Hf3Nb3Al6C10 (#156), at 10 GPa; PBE; density of states within about 0.4 eV of the Fermi level: 0.209 states/eV per atom
V2S3Se (P3m1); r2SCAN; density of states within about 0.4 eV of the Fermi level: 0.239 states/eV per atom; spin polarisation near the Fermi level: -24.32 %; largest spin moment on one atom: 0.933 μB